Simulation summary

1. amorphous In-Ga-Zn oxide (In:Ga:Zn = 4:2:3), O atom (bonded to 2 In and 2 Zn; 2.99 Å from the defect) at an O vacancy holding one H (charge -1; as H on metal; the missing O was bonded to 2 In and 2 Zn; nearest metals In at 1.7 Å, In at 2.1 Å, Zn at 2.3 Å, Zn at 2.3 Å and In at 3.2 Å): LAK on r²SCAN geometries (remark: such values missed their lab check; a learned potential made the glass; metals trap two of the electrons, and in HSE06 such forms are almost never as stable as charge +1) C_Q(¹⁷O) -0.81 MHz
2. amorphous In-Zn oxide (In:Zn = 2:1), O atom (bonded to 3 In and 1 Zn; 2.87 Å from the defect) at an O vacancy (charge 0; the missing O was bonded to 4 In; nearest metals In at 2.0 Å, In at 2.0 Å, In at 2.5 Å, In at 2.6 Å and In at 3.3 Å): r²SCAN (remark: such values missed their lab check; a learned potential made the glass; it may ionize in a larger cell; includes a lasting rearrangement of the glass) C_Q(¹⁷O) 2.84 MHz, asymmetry parameter η of the electric field gradient tensor 0.05
3. amorphous oxide with a metal composition of In:Ga:Zn = 1:4:1, O atom (bonded to 1 In and 2 Ga; 3.93 Å from the defect) at an O vacancy (charge 0; the missing O was bonded to 1 In, 1 Ga and 1 Zn; nearest metals Ga at 1.5 Å, In at 1.8 Å, Zn at 2.5 Å, Ga at 3.3 Å and Ga at 3.5 Å): HSE06 on r²SCAN geometries (remark: such values missed their lab check; a learned potential made the glass) C_Q(¹⁷O) 4.08 MHz
4. indium gallium oxide (amorphous, 1 In per 5 Ga), O atom (bonded to 1 In and 2 Ga; 3.16 Å from the defect) at an O vacancy holding one H (charge -1; as H on metal; the missing O was bonded to 1 In and 2 Ga; nearest metals Ga at 1.4 Å, Ga at 1.6 Å, In at 2.4 Å, Ga at 2.9 Å and Ga at 3.4 Å): r²SCAN (remark: such values missed their lab check; a learned potential made the glass; metals trap two of the electrons, and in HSE06 such forms are almost never as stable as charge +1) C_Q(¹⁷O) 5.62 MHz, asymmetry parameter η of the electric field gradient tensor 0.24
5. indium gallium oxide (amorphous, 3 In per 1 Ga), O atom (bonded to 2 In and 2 Ga; 2.95 Å from the defect) at interstitial H (charge -1; as a hydroxyl; nearest metals Ga at 2.3 Å, Ga at 2.4 Å, In at 2.8 Å, In at 3.0 Å and In at 3.1 Å): r²SCAN (remark: such values missed their lab check; a learned potential made the glass; it may ionize in a larger cell; metals trap two of the electrons, and in HSE06 such forms are almost never as stable as charge +1; the sign means little, as η is near 1) C_Q(¹⁷O) 2.17 MHz, asymmetry parameter η of the electric field gradient tensor 0.99
6. amorphous oxide with a metal composition of In:Ga:Zn = 1:1:4, O atom (bonded to 2 In and 2 Zn; 2.72 Å from the defect) at an O vacancy (charge +2; the missing O was bonded to 1 In and 2 Zn; nearest metals Zn at 1.9 Å, Zn at 2.2 Å, Zn at 2.6 Å, In at 3.0 Å and In at 3.4 Å): LAK on r²SCAN geometries (remark: such values missed their lab check; a learned potential made the glass) C_Q(¹⁷O) 2.73 MHz
7. amorphous In-Ga-Zn oxide (In:Ga:Zn = 3:2:1), O atom (bonded to 2 In and 1 Ga at 1.80 to 2.09 Å), defect-free, quenched sample 8: LAK on r²SCAN geometries (remark: such values missed their lab check; a learned potential made the glass) C_Q(¹⁷O) 3.85 MHz
8. amorphous oxide with a metal composition of In:Ga:Zn = 1:3:6, O atom (bonded to 1 In, 1 Ga and 1 Zn; 3.90 Å from the defect) at interstitial H (charge -1; as a hydroxyl; nearest metals Ga at 2.3 Å, Zn at 2.3 Å, Zn at 2.6 Å, Zn at 2.7 Å and Zn at 2.8 Å): r²SCAN (remark: such values missed their lab check; a learned potential made the glass; metals trap two of the electrons, and in HSE06 such forms are almost never as stable as charge +1) C_Q(¹⁷O) 5.90 MHz, asymmetry parameter η of the electric field gradient tensor 0.66
9. amorphous oxide with a metal composition of In:Ga:Zn = 3:1:1, O atom (bonded to 2 In, 1 Ga and 1 Zn; 3.51 Å from the defect) at an O vacancy (charge 0; the missing O was bonded to 2 In and 2 Zn; nearest metals Zn at 1.5 Å, In at 1.9 Å, In at 2.3 Å, Zn at 2.3 Å and Zn at 3.5 Å): LAK on r²SCAN geometries (remark: such values missed their lab check; a learned potential made the glass; it may ionize in a larger cell) C_Q(¹⁷O) -1.29 MHz
10. amorphous In-Ga-Zn oxide (In:Ga:Zn = 2:3:1), O atom (bonded to 2 In and 1 Ga; 3.55 Å from the defect) at interstitial H (charge -1; as H on metal; nearest metals Ga at 1.6 Å, In at 2.0 Å, Zn at 3.0 Å, Ga at 3.1 Å and In at 3.5 Å): HSE06 on r²SCAN geometries (remark: such values missed their lab check; a learned potential made the glass; usually not the lowest form at this charge; includes a lasting rearrangement of the glass) C_Q(¹⁷O) 5.45 MHz
11. gallium zinc oxide (amorphous, 2 Ga per 1 Zn), O atom (bonded to 3 Ga; 2.83 Å from the defect) at an O vacancy (charge 0; the missing O was bonded to 2 Ga and 1 Zn; nearest metals Zn at 1.5 Å, Ga at 1.6 Å, Ga at 1.8 Å, Ga at 3.1 Å and Ga at 3.3 Å): HSE06 on r²SCAN geometries (remark: such values missed their lab check; a learned potential made the glass) C_Q(¹⁷O) 5.57 MHz
12. amorphous Ga-Zn oxide (Ga:Zn = 1:1), O atom (bonded to 1 Ga and 2 Zn; 3.85 Å from the defect) at an O vacancy (charge 0; the missing O was bonded to 2 Ga and 1 Zn; nearest metals Ga at 1.4 Å, Zn at 1.9 Å, Ga at 2.0 Å, Ga at 3.3 Å and Ga at 3.4 Å): HSE06 on r²SCAN geometries (remark: such values missed their lab check; a learned potential made the glass) C_Q(¹⁷O) 5.15 MHz
13. amorphous In-Zn oxide (In:Zn = 5:1), O atom (bonded to 4 In; 2.45 Å from the defect) at an O vacancy (charge +2; the missing O was bonded to 3 In and 1 Zn; nearest metals Zn at 2.1 Å, In at 2.4 Å, In at 2.5 Å, In at 2.6 Å and In at 3.1 Å): HSE06 on r²SCAN geometries (remark: such values missed their lab check; a learned potential made the glass) C_Q(¹⁷O) -1.01 MHz
14. gallium zinc oxide (amorphous, 5 Ga per 1 Zn), O atom (neighbours Ga at 1.82 Å (which has 4 O), Ga at 1.89 Å (5 O), Ga at 1.94 Å (5 O); 3.33 Å from the defect) at interstitial H (charge -1; as H on metal; nearest metals Zn at 1.7 Å, Ga at 1.7 Å, Ga at 2.6 Å, Ga at 2.6 Å and Ga at 3.3 Å): r²SCAN (remark: such values missed their lab check; a learned potential made the glass; usually not the lowest form at this charge) C_Q(¹⁷O) 4.53 MHz, asymmetry parameter η of the electric field gradient tensor 0.45
15. amorphous oxide with a metal composition of In:Ga:Zn = 10:1:1, O atom (bonded to 3 In; 2.86 Å from the defect) at interstitial H (charge -1; as H on metal; nearest metals Zn at 1.9 Å, Ga at 2.0 Å, In at 2.1 Å, In at 3.1 Å and In at 3.1 Å): LAK on r²SCAN geometries (remark: such values missed their lab check; a learned potential made the glass; usually not the lowest form at this charge) C_Q(¹⁷O) 5.00 MHz
16. gallium zinc oxide (amorphous, 1 Ga per 5 Zn), O atom (bonded to 2 Ga and 1 Zn; 3.00 Å from the defect) at an O vacancy holding two H (charge +2; as one H on metal and a hydroxyl; the missing O was bonded to 1 Ga and 3 Zn; nearest metals Ga at 1.8 Å, Zn at 1.9 Å, Zn at 2.5 Å, Ga at 3.2 Å and Zn at 3.2 Å): HSE06 on r²SCAN geometries (remark: such values missed their lab check; a learned potential made the glass) C_Q(¹⁷O) 5.18 MHz
17. amorphous oxide with a metal composition of In:Ga:Zn = 5:1:3, O atom (bonded to 4 In; 3.52 Å from the defect) at an O vacancy holding one H (charge -1; as H on metal; the missing O was bonded to 4 In; nearest metals In at 1.8 Å, In at 1.9 Å, In at 2.1 Å, In at 2.8 Å and Ga at 3.7 Å): LAK on r²SCAN geometries (remark: such values missed their lab check; a learned potential made the glass; it may ionize in a larger cell; metals trap two of the electrons, and in HSE06 such forms are almost never as stable as charge +1) C_Q(¹⁷O) -3.22 MHz
18. amorphous In-Ga oxide (In:Ga = 2:1), O atom (bonded to 3 In and 1 Ga; 3.69 Å from the defect) at interstitial H (charge -1; as H on metal; nearest metals In at 1.7 Å, Ga at 2.6 Å, In at 2.8 Å, In at 3.0 Å and In at 3.4 Å): HSE06 on r²SCAN geometries (remark: such values missed their lab check; a learned potential made the glass; usually not the lowest form at this charge; includes a lasting rearrangement of the glass) C_Q(¹⁷O) -3.03 MHz
19. In2O3 in the amorphous phase, O atom (bonded to 4 In; 3.16 Å from the defect) at interstitial H (charge -1; as H on metal; nearest metals In at 1.9 Å, In at 2.7 Å, In at 2.9 Å, In at 3.1 Å and In at 3.2 Å): r²SCAN (remark: such values missed their lab check; a learned potential made the glass; usually not the lowest form at this charge) C_Q(¹⁷O) 2.08 MHz, asymmetry parameter η of the electric field gradient tensor 0.67
20. amorphous InGaZnO4 of low density (4.75 g/cm³), O atom (bonded to 2 In and 2 Zn; 3.32 Å from the defect) at an O vacancy (charge +2; the missing O was bonded to 3 In and 1 Ga; nearest metals In at 2.0 Å, In at 2.2 Å, Ga at 2.4 Å, In at 2.8 Å and Zn at 3.6 Å): LAK on r²SCAN geometries (remark: such values missed their lab check; a learned potential made the glass; includes a lasting rearrangement of the glass) C_Q(¹⁷O) -1.30 MHz
21. amorphous oxide with a metal composition of In:Ga:Zn = 1:3:2, O atom (bonded to 1 In, 1 Ga and 1 Zn at 1.85 to 2.05 Å), melt-quench model no. 8, without defects: r²SCAN with semicore states (remark: such values missed their lab check; a learned potential made the glass) C_Q(¹⁷O) 4.97 MHz
22. indium zinc oxide (amorphous, 1 In per 1 Zn), O atom (bonded to 1 In and 3 Zn; 3.59 Å from the defect) at interstitial H (charge +1; as a hydroxyl; nearest metals Zn at 2.5 Å, Zn at 2.5 Å, In at 2.7 Å, In at 3.0 Å and In at 3.0 Å): r²SCAN (remark: such values missed their lab check; a learned potential made the glass) C_Q(¹⁷O) 2.26 MHz, asymmetry parameter η of the electric field gradient tensor 0.45
23. amorphous In-Ga-Zn oxide (In:Ga:Zn = 4:1:1), O atom (bonded to 2 In and 1 Zn; 3.28 Å from the defect) at an O vacancy holding one H (charge +1; as H on metal; the missing O was bonded to 3 In; nearest metals In at 2.1 Å, In at 2.3 Å, In at 2.5 Å, In at 3.1 Å and In at 3.2 Å): HSE06 on r²SCAN geometries (remark: such values missed their lab check; a learned potential made the glass) C_Q(¹⁷O) 4.45 MHz
24. indium zinc oxide (amorphous, 1 In per 3 Zn), O atom (bonded to 1 In and 3 Zn; 3.16 Å from the defect) at an O vacancy holding one H (charge +1; as H on metal; the missing O was bonded to 2 In and 2 Zn; nearest metals Zn at 1.9 Å, Zn at 2.2 Å, In at 2.4 Å, In at 2.4 Å and Zn at 3.1 Å): r²SCAN (remark: such values missed their lab check; a learned potential made the glass) C_Q(¹⁷O) 2.33 MHz, asymmetry parameter η of the electric field gradient tensor 0.85
25. Ga2O3 in the amorphous phase, O atom (bonded to 3 Ga; 3.76 Å from the defect) at an O vacancy holding two H (charge +2; as one H on metal and a hydroxyl; the missing O was bonded to 3 Ga; nearest metals Ga at 1.7 Å, Ga at 2.1 Å, Ga at 2.9 Å, Ga at 3.3 Å and Ga at 3.4 Å): LAK on r²SCAN geometries (remark: such values missed their lab check; a learned potential made the glass) C_Q(¹⁷O) 4.38 MHz
26. indium gallium oxide (amorphous, 1 In per 1 Ga), O atom (bonded to 1 In and 2 Ga; 3.83 Å from the defect) at an O vacancy (charge +2; the missing O was bonded to 1 In and 3 Ga; nearest metals Ga at 2.2 Å, Ga at 2.3 Å, Ga at 2.3 Å, In at 2.7 Å and Ga at 3.0 Å): HSE06 on r²SCAN geometries (remark: such values missed their lab check; a learned potential made the glass; the sign means little, as η is near 1) C_Q(¹⁷O) 4.99 MHz
27. indium gallium oxide (amorphous, 1 In per 2 Ga), O atom (bonded to 2 In and 2 Ga; 2.68 Å from the defect) at an O vacancy holding one H (charge -1; as H on metal; the missing O was bonded to 3 Ga; nearest metals Ga at 1.9 Å, Ga at 2.2 Å, Ga at 2.5 Å, Ga at 2.5 Å and Ga at 2.9 Å): HSE06 on r²SCAN geometries (remark: such values missed their lab check; a learned potential made the glass; metals trap two of the electrons, and in HSE06 such forms are almost never as stable as charge +1; includes a lasting rearrangement of the glass) C_Q(¹⁷O) -1.98 MHz
28. amorphous In-Ga-Zn oxide (In:Ga:Zn = 2:1:3), O atom (bonded to 2 In and 2 Zn at 1.97 to 2.22 Å), defect-free, quenched sample 4: r²SCAN with semicore states (remark: such values missed their lab check; a learned potential made the glass) C_Q(¹⁷O) -2.13 MHz
29. indium zinc oxide (amorphous, 1 In per 5 Zn), O atom (bonded to 1 In and 3 Zn; 2.94 Å from the defect) at an O vacancy holding one H (charge +1; as H on metal; the missing O was bonded to 4 Zn; nearest metals Zn at 1.9 Å, Zn at 2.0 Å, Zn at 2.1 Å, Zn at 3.1 Å and Zn at 3.1 Å): r²SCAN (remark: such values missed their lab check; a learned potential made the glass) C_Q(¹⁷O) -1.44 MHz, asymmetry parameter η of the electric field gradient tensor 0.64
30. amorphous oxide with a metal composition of In:Ga:Zn = 1:1:2, O atom (bonded to 4 Zn; 3.11 Å from the defect) at an O vacancy with one H 3.7 Å away (charge -1; as H on metal; the missing O was bonded to 2 Ga and 1 Zn; the metals nearest to the vacant site are Zn at 1.4 Å, In at 1.9 Å, Zn at 2.3 Å, Ga at 3.0 Å and Zn at 3.3 Å): LAK on r²SCAN geometries (remark: such values missed their lab check; a learned potential made the glass; metals trap two of the electrons, and in HSE06 such forms are almost never as stable as charge +1) C_Q(¹⁷O) 2.08 MHz
31. indium zinc oxide (amorphous, 1 In per 2 Zn), O atom (bonded to 2 In and 2 Zn; 2.86 Å from the defect) at an O vacancy holding two H (charge 0; as two H on metals; the missing O was bonded to 1 In and 3 Zn; nearest metals Zn at 1.9 Å, Zn at 2.0 Å, In at 2.1 Å, Zn at 2.7 Å and Zn at 2.9 Å): HSE06 on r²SCAN geometries (remark: such values missed their lab check; a learned potential made the glass) C_Q(¹⁷O) 2.09 MHz
32. amorphous In-Ga-Zn oxide (In:Ga:Zn = 1:2:1), O atom (bonded to 2 Ga and 2 Zn at 1.89 to 2.18 Å), defect-free, quenched sample 8: LAK on r²SCAN geometries (remark: such values missed their lab check; a learned potential made the glass) C_Q(¹⁷O) 2.70 MHz